{"formula": "step from cyclo[CCCH(O)CHCHCH]* and O* (initial state) to cyclo[CCCCH(O)CHCH]* and OH* (final state) on the Mo(321) facet", "xc": "harmonic transition-state theory on optB88-vdW//rev-vdW-DF2", "remark": "the same calculation in rev-vdW-DF2 missed its lab check on barriers", "log10 of the forward reaction rate per site in s⁻¹ at unit coverages and 200 °C": -6.5, "log10 of the forward reaction rate per site in s⁻¹ at unit coverages and 300 °C": -3.1, "log10 of the forward reaction rate per site in s⁻¹ at unit coverages and 400 °C": -0.7, "log10 of the site-normalized backward rate constant in s⁻¹ at unit coverages, 300 °C": 3.7}
{"formula": "C2H4* dissociation to CH2CH* + H* on CH/Ru(0001) with 9.8 CH species/nm²", "case": "1.02 nm² cell", "xc": "harmonic transition-state theory on optB88-vdW//rev-vdW-DF2", "remark": "the same calculation in rev-vdW-DF2 missed its lab check on clean surfaces' barriers", "lg(k_fwd/s⁻¹) at 200 °C": 7.9, "lg(k_fwd/s⁻¹) at 300 °C": 8.8, "lg(k_fwd/s⁻¹) at 400 °C": 9.5, "log10 of the site-normalized backward rate constant in s⁻¹ at unit coverages, 300 °C": 5.8}